Calculated properties

[DFT-r2SCAN] Rh5IrPt4 (space group P4/mmm, #123), 193Ir Mössbauer parameters: QS(Ir) = -0.23 mm/s, Ir-site Vzz = -1.50 ×10²¹ V/m², asymmetry parameter η of the Ir EFG tensor = 0.00
[DFT-r2SCAN] Mg4Ag2Au (space group R-3m), 197Au Mössbauer spectrum: QS(Au) = -0.02 mm/s
[DFT-r2SCAN] HgIr(PO4)2 (space group C2/m, #12), 193Ir Mössbauer parameters: QS(Ir) = -2.92 mm/s, Ir-site Vzz = -18.9 ×10²¹ V/m², asymmetry parameter η of the Ir EFG tensor = 0.15
[DFT-r2SCAN] MnFe2Ir (space group P4/mmm, #123), 193Ir Mössbauer parameters: QS(Ir) = -2.18 mm/s, Ir-site Vzz = -14.1 ×10²¹ V/m², asymmetry parameter η of the Ir EFG tensor = 0.00
[DFT-r2SCAN] La2AuZn16 (space group R3m, #160), 197Au Mössbauer parameters: QS(Au) = -0.52 mm/s, Au-site Vzz = -4.90 ×10²¹ V/m², asymmetry parameter η of the Au EFG tensor = 0.00
[DFT-r2SCAN] SrIrSiO6 (space group P312, #149), 193Ir Mössbauer parameters: QS(Ir) = 1.35 mm/s, Ir-site Vzz = 8.71 ×10²¹ V/m², asymmetry parameter η of the Ir EFG tensor = 0.13
[DFT-r2SCAN] Ti2Co2IrPtZn2 (space group P-4m2, #115), 193Ir Mössbauer parameters: QS(Ir) = -0.25 mm/s, Ir-site Vzz = -1.63 ×10²¹ V/m², asymmetry parameter η of the Ir EFG tensor = 0.01
[DFT-r2SCAN] Y3Au2Si3 (space group Cmcm, #63), 197Au Mössbauer parameters: QS(Au) = 1.62 mm/s, Au-site Vzz = 14.9 ×10²¹ V/m², asymmetry parameter η of the Au EFG tensor = 0.35
[r2SCAN+rVV10] MnAuInTe3 (space group Cmcm), 197Au Mössbauer spectrum: QS(Au) = -2.76 mm/s, Au-site Vzz = -25.9 ×10²¹ V/m², asymmetry parameter η of the Au EFG tensor = 0.16
[DFT-r2SCAN] CrNiIr2 (space group I4/mmm), 193Ir Mössbauer spectrum: QS(Ir) = 2.10 mm/s, Ir-site Vzz = 13.6 ×10²¹ V/m², asymmetry parameter η of the Ir EFG tensor = 0.00
[DFT-r2SCAN] Zr5Ir2 (space group C2/c, #15), 193Ir Mössbauer parameters: QS(Ir) = 4.11 mm/s, Ir-site Vzz = 24.1 ×10²¹ V/m², asymmetry parameter η of the Ir EFG tensor = 0.82
[DFT-r2SCAN] Pt2AuSi4 (space group R-3m, #166), 197Au Mössbauer parameters: QS(Au) = -2.45 mm/s, Au-site Vzz = -23.1 ×10²¹ V/m², asymmetry parameter η of the Au EFG tensor = 0.00
[DFT-r2SCAN] La3MgPt2AuIn2 (space group Amm2, #38), 197Au Mössbauer parameters: QS(Au) = -0.85 mm/s, Au-site Vzz = -7.86 ×10²¹ V/m², asymmetry parameter η of the Au EFG tensor = 0.29
[DFT-r2SCAN] Ir2S3 (diiridium trisulfide) (space group R-3c, #167), 193Ir Mössbauer parameters: QS(Ir) = 0.54 mm/s, Ir-site Vzz = 3.48 ×10²¹ V/m², asymmetry parameter η of the Ir EFG tensor = 0.00
[DFT-r2SCAN] RbIrPbH6 (space group P3m1, #156), 193Ir Mössbauer parameters: QS(Ir) = -1.23 mm/s, Ir-site Vzz = -7.95 ×10²¹ V/m², asymmetry parameter η of the Ir EFG tensor = 0.00
[DFT-r2SCAN] Nb3Fe8Ir (space group R3m, #160), 193Ir Mössbauer parameters: QS(Ir) = 0.00 mm/s, Ir-site Vzz = 0.014 ×10²¹ V/m², asymmetry parameter η of the Ir EFG tensor = 0.00
[DFT-r2SCAN] TiMn3Ir2Al2 (space group P-4m2, #115), 193Ir Mössbauer parameters: QS(Ir) = 1.20 mm/s, Ir-site Vzz = 7.81 ×10²¹ V/m², asymmetry parameter η of the Ir EFG tensor = 0.01
[DFT-r2SCAN] Ca4AgAuN (space group Cmcm, #63), 197Au Mössbauer parameters: QS(Au) = 0.71 mm/s, Au-site Vzz = 6.67 ×10²¹ V/m², asymmetry parameter η of the Au EFG tensor = 0.13
[DFT-r2SCAN] Fe2NiIr (space group I4/mmm, #139), 193Ir Mössbauer parameters: QS(Ir) = -0.09 mm/s, Ir-site Vzz = -0.57 ×10²¹ V/m², asymmetry parameter η of the Ir EFG tensor = 0.00
[DFT-r2SCAN] Sc2Co3Ir (space group R-3m, #166), 193Ir Mössbauer parameters: QS(Ir) = -4.60 mm/s, Ir-site Vzz = -29.9 ×10²¹ V/m², asymmetry parameter η of the Ir EFG tensor = 0.00
[DFT-r2SCAN] Ta3AuC2 (space group P63/mmc, #194), 197Au Mössbauer parameters: QS(Au) = -4.09 mm/s, Au-site Vzz = -38.6 ×10²¹ V/m², asymmetry parameter η of the Au EFG tensor = 0.00
[DFT-r2SCAN] FePdAu (space group Cmcm), 197Au Mössbauer spectrum: QS(Au) = -0.30 mm/s, Au-site Vzz = -2.72 ×10²¹ V/m², asymmetry parameter η of the Au EFG tensor = 0.40
[r2SCAN+rVV10] Cs6AuH5 (space group C2/m, #12), 197Au Mössbauer parameters: QS(Au) = -0.07 mm/s, Au-site Vzz = -0.66 ×10²¹ V/m², asymmetry parameter η of the Au EFG tensor = 0.66
[DFT-r2SCAN] Cs2NaAu3(CN)6 (space group P63/mmc, #194), 197Au Mössbauer parameters: QS(Au) = -9.62 mm/s, Au-site Vzz = -90.5 ×10²¹ V/m², asymmetry parameter η of the Au EFG tensor = 0.09